DFT results

DFT (PBEsol) gives CuAl2-type NiTa2 an average DOS within approximately ±0.2 eV of the Fermi level of 0.991 states/eV per atom, a Voigt–Reuss–Hill shear modulus of 87.47 GPa, a VRH-averaged elastic modulus E of 233.3 GPa, a C11 of 345.5 GPa, a C12 of 205.9 GPa and a C13 of 151.0 GPa.
optB88-vdW predicts that In3NAs2 (P3m1, No. 156) (uniaxial [0001] strain of +1.5%) has an average DOS within approximately ±0.2 eV of the Fermi level of 0.140 states/eV per atom.